DFT results

crystal	symmetry	method	remark	result
Pt2RuSc3	P4/mmm	MACE-MPA-0 (machine-learned potential)	-	average volume per atom 17.3 Å³ per atom
GaInMnTe4	I-4	PBEsol+DMFT	not the ground state	calculated band-gap energy 1.22 eV